AgAuAl2 intermetallic (No. 99) by AM05 (remark: doubtful: it includes the strain energy of another functional's geometry) => AuAl–AgAl mixing energy (P4/nmm endmembers as reference) 4.839 meV atom⁻¹